Calculated properties

Compound  System  Method  Remark  Result
bare α-Al2O3(0001)  ordered monolayer of the thiol C11H22S (R-SH → RS* + H*, R = undec-10-enyl, H* on a surface anion)  r2SCAN+rVV10 on rev-vdW-DF2 geometries  not checked against measurements; a small difference, which magnifies errors  energy change per molecule added on taking the packing density from 2.56 to 3.41 per nm² (negative if energy is released) -2.0 eV; energy change per molecule added on taking the packing density from 3.41 to 5.11 per nm² (negative if energy is released) -2.2 eV
bare m-HfO2(-111) surface  ordered monolayer of the carboxylic acid C12H24O2 (R-COOH → RCOO* + H*, R = undecyl, H* on a surface anion)  rev-vdW-DF2  not checked against measurements; a small difference, which magnifies errors  energy change per molecule added on taking the packing density from 2.29 to 4.58 per nm² (negative if energy is released) -2.4 eV
clean tungsten (110) surface  inhibitor layer of pyridine (bound by pyridine → C5H4N* + ½ H2), surface cell area 1.48 nm²  RPBE//r2SCAN+rVV10  r2SCAN+rVV10 missed its lab check on layers' densities and losses  mean reaction energy of the molecules added between 4 and 4.7 per nm² 0.12 eV; mean reaction energy of the molecules added between 4.7 and 5.4 per nm² 2.62 eV
bare Mo(110) substrate  ordered monolayer of the phosphonic acid C6H7O3P (R-PO(OH)2 → RPO3H* + ½ H2, R = phenyl)  optB88-vdW on rev-vdW-DF2 geometries  not checked against measurements; a small difference, which magnifies errors  energy change per molecule added on taking the packing density from 3.58 to 4.09 per nm² (negative if energy is released) -3.6 eV; energy change per molecule added on taking the packing density from 4.09 to 4.77 per nm² (negative if energy is released) -4.5 eV
α-cristobalite SiO2(101) surface with 4.9 single silanol groups per nm²  ordered monolayer of the silanetriol C11H26O3Si (O-H* + R-Si(OH)3 → O-Si(OH)2R* + H2O, R = undecyl)  r2SCAN+rVV10 on rev-vdW-DF2 geometries  not checked against measurements; the silanes aren't cross-linked; a small difference, which magnifies errors  energy change per molecule added on taking the packing density from 2.45 to 4.90 per nm² (negative if energy is released) -1.5 eV
bare Cu2O(111)  ordered monolayer of the phosphonic acid C7H9O3P (R-PO(OH)2 → RPO3H* + H*, R = benzyl, H* on a surface anion)  r2SCAN+rVV10 on rev-vdW-DF2 geometries  not checked against measurements; a non-stoichiometric surface may be more stable; a small difference, which magnifies errors; at one density or more, not every molecule is bonded to the surface; at one density or more, protons moved, so the layer isn't quite the equation's product; at one density or more, includes a rearrangement of the surface  energy change per molecule added on taking the packing density from 3.23 to 4.84 per nm² (negative if energy is released) -1.6 eV
a-TiO2 with an OH site density of 4.1 sites/nm²  inhibitor layer of ethanol (bound by EtOH + OH* → C2H5O* + H2O), surface cell area 1.46 nm²  HSE06-D3(BJ)//r2SCAN+rVV10  r2SCAN+rVV10 missed its lab check on layers' densities and losses; one patch of a glass that a learned potential made; sensitive to the site  mean reaction energy of the molecules added between 0 and 0.7 per nm² -0.46 eV; mean reaction energy of the molecules added between 0.7 and 1.4 per nm² -0.39 eV; mean reaction energy of the molecules added between 1.4 and 2 per nm² -0.24 eV; mean reaction energy of the molecules added between 2 and 2.7 per nm² -0.02 eV; mean reaction energy of the molecules added between 2.7 and 3.4 per nm² -0.03 eV; mean reaction energy of the molecules added between 3.4 and 4.1 per nm² 0.11 eV
bare Cu(100)  ordered monolayer of the thiol C12H10S (R-SH → RS* + ½ H2, R = biphenyl-4-yl)  r2SCAN+rVV10 on rev-vdW-DF2 geometries  not checked against measurements; without the metal adatoms that real thiolates bind; a small difference, which magnifies errors  energy change per molecule added on taking the packing density from 3.94 to 4.51 per nm² (negative if energy is released) -2.6 eV; energy change per molecule added on taking the packing density from 4.51 to 5.26 per nm² (negative if energy is released) -1.4 eV
bare monoclinic WO3(001)  ordered monolayer of the sulfonic acid C18H38O3S (R-SO3H → RSO3* + H*, R = octadecyl, H* on a surface anion)  optB88-vdW on rev-vdW-DF2 geometries  not checked against measurements; a small difference, which magnifies errors; at one density or more, protons moved, so the layer isn't quite the equation's product  energy change per molecule added on taking the packing density from 1.84 to 3.69 per nm² (negative if energy is released) -3.6 eV
clean TiN(100)  inhibitor layer of butanal (bound by butanal → C4H7O* + ½ H2), surface cell area 1.78 nm²  RPBE//r2SCAN+rVV10  r2SCAN+rVV10 missed its lab check on layers' densities and losses  mean reaction energy of the molecules added between 0 and 0.6 per nm² -0.28 eV; mean reaction energy of the molecules added between 0.6 and 1.1 per nm² -0.28 eV; mean reaction energy of the molecules added between 1.1 and 2.2 per nm² -0.07 eV; mean reaction energy of the molecules added between 2.2 and 2.8 per nm² -0.10 eV; mean reaction energy of the molecules added between 2.8 and 3.9 per nm² 0.05 eV; mean reaction energy of the molecules added between 3.9 and 4.5 per nm² 0.10 eV
a-Ta2O5 with an OH site density of 4.7 sites/nm²  inhibitor layer of butanethiol (bound by BuSH + OH* → C4H9S* + H2O), surface cell area 1.27 nm²  optB88-vdW//r2SCAN+rVV10  r2SCAN+rVV10 missed its lab check on layers' densities and losses; one patch of a glass that a learned potential made; the full layer is unfavourable at 200 °C and 100 Pa; the slab has a lower form  mean reaction energy of the molecules added between 2.4 and 3.1 per nm² -0.15 eV; mean reaction energy of the molecules added between 3.1 and 3.9 per nm² 0.32 eV
dimerized Si(100)-(2×1) surface saturated with one H atom per dimer atom  inhibitor layer of acetic acid (bound by AcOH + H* → C2H3O2* + H2), surface cell area 1.18 nm²  ωB97M-V//r2SCAN+rVV10  r2SCAN+rVV10 missed its lab check on layers' densities and losses; this layer may not form  mean reaction energy of the molecules added between 0 and 0.8 per nm² -0.74 eV; mean reaction energy of the molecules added between 0.8 and 1.7 per nm² -0.78 eV; mean reaction energy of the molecules added between 1.7 and 2.5 per nm² -0.80 eV; mean reaction energy of the molecules added between 2.5 and 3.4 per nm² -0.84 eV; mean reaction energy of the molecules added between 3.4 and 4.2 per nm² -0.72 eV; mean reaction energy of the molecules added between 4.2 and 5.1 per nm² -0.76 eV
bare Co(0001)  inhibitor layer of ethanol (bound by EtOH → C2H5O* + ½ H2), 1.47 nm² cell  r2SCAN+rVV10  this method missed its lab check on layers' densities and losses  mean reaction energy of the molecules added between 4.1 and 4.8 per nm² -0.80 eV; mean reaction energy of the molecules added between 4.8 and 5.4 per nm² -0.67 eV; mean reaction energy of the molecules added between 5.4 and 6.1 per nm² 0.05 eV
clean ruthenium (0001) surface  inhibitor layer of FC6H4NH2 (bound by FC6H4NH2 → C6H5NF* + ½ H2), surface cell area 1.57 nm²  rev-vdW-DF2//r2SCAN+rVV10  r2SCAN+rVV10 missed its lab check on layers' densities and losses  mean reaction energy of the molecules added between 0 and 0.6 per nm² -2.26 eV; mean reaction energy of the molecules added between 0.6 and 1.3 per nm² -2.21 eV; mean reaction energy of the molecules added between 1.3 and 1.9 per nm² -2.09 eV; mean reaction energy of the molecules added between 1.9 and 2.5 per nm² -0.76 eV; mean reaction energy of the molecules added between 2.5 and 3.2 per nm² -0.37 eV
NH2/NH-terminated amorphous Si3N4 (4.3 NH2/nm², 4.3 NH/nm²)  inhibitor layer of butyltrihydroxysilane (bound by Si(nBu)(OH)3 + NH2* → SiC4H11O3* + NH3), surface cell area 1.16 nm²  rev-vdW-DF2//r2SCAN+rVV10  r2SCAN+rVV10 missed its lab check on layers' densities and losses; one patch of a glass that a learned potential made; the slab has a lower form  mean reaction energy of the molecules added between 0 and 0.9 per nm² -1.54 eV; mean reaction energy of the molecules added between 0.9 and 1.7 per nm² -1.50 eV; mean reaction energy of the molecules added between 1.7 and 2.6 per nm² -1.39 eV; mean reaction energy of the molecules added between 2.6 and 3.4 per nm² -1.26 eV; mean reaction energy of the molecules added between 3.4 and 4.3 per nm² -0.74 eV
wurtzite CoO(0001) with 5.7 bridging OH per nm² (a model of cobalt's native oxide)  inhibitor layer of butanethiol (bound by BuSH + OH* → C4H9S* + H2O), 1.40 nm² cell  r2SCAN+rVV10  this method missed its lab check on layers' densities and losses  mean reaction energy of the molecules added between 4.3 and 5 per nm² -1.28 eV; mean reaction energy of the molecules added between 5 and 5.7 per nm² -0.90 eV
bare Au(111) substrate  ordered monolayer of the thiol C4H10S (R-SH → RS* + ½ H2, R = butyl)  BEEF-vdW on rev-vdW-DF2 geometries  not checked against measurements; without the metal adatoms that real thiolates bind; without the herringbone reconstruction; a small difference, which magnifies errors  energy change per molecule added on taking the packing density from 3.92 to 4.58 per nm² (negative if energy is released) -0.2 eV; energy change per molecule added on taking the packing density from 4.58 to 5.49 per nm² (negative if energy is released) 0.8 eV
NiSi(010) (bare, space group Pnma, shortest axis b)  inhibitor layer of aniline (bound by aniline → C6H6N* + H*), surface cell area 1.13 nm²  RPBE//r2SCAN+rVV10  r2SCAN+rVV10 missed its lab check on layers' densities and losses; the slab has a lower form  mean reaction energy of the molecules added between 0 and 0.9 per nm² -0.50 eV; mean reaction energy of the molecules added between 0.9 and 1.8 per nm² -0.14 eV; mean reaction energy of the molecules added between 1.8 and 2.7 per nm² 0.84 eV; mean reaction energy of the molecules added between 2.7 and 3.5 per nm² 1.20 eV